Calculated properties

Within PBEsol ΔSCF on r²SCAN+rVV10 geometries, a surface O atom (bonded to H and Si, and to Hf of the adsorbate; 0.1 Å above the adsorbate-free surface's top heavy atom) beside the adsorbed product of the step O-Hf(NEtMe)3* + HCOOH → O-Hf(NEtMe)2(O2CH)* + HNEtMe (earlier: Hf(NEtMe)4 binds at O-H and loses NEtMe as HNEtMe) on α-cristobalite SiO2(101) with 4.9 single silanols per nm² (coverage 0.61 per nm²) (remark: its lab check passed, but had no case like this; the product may have lower forms) is found to have an O 1s BE (vs. E_vac of the adsorbate-free surface, one-point calibration to experiment) of 539.48 eV and a ΔBE(O 1s) vs. the substrate peak of 1.53 eV. Within PBEsol ΔSCF on r²SCAN+rVV10 geometries, an O atom (bonded to C, and to Hf of the surface; accepting an H bond from O) of intact adsorbed hexafluoroacetylacetone (enol) on surface-fluorinated monoclinic HfO₂(001) bearing 7.6 bridging fluorine atoms per square nanometer (coverage 0.95 per nm²) (remark: its lab check passed, but had no case like this; one of several forms of this termination; the surface is metastable, as it has a lower form; at best metastable, as a reacted form is lower) is found to have an O 1s BE (vs. E_vac of the adsorbate-free surface, one-point calibration to experiment) of 537.36 eV and a ΔBE(O 1s) vs. the substrate peak of 0.84 eV.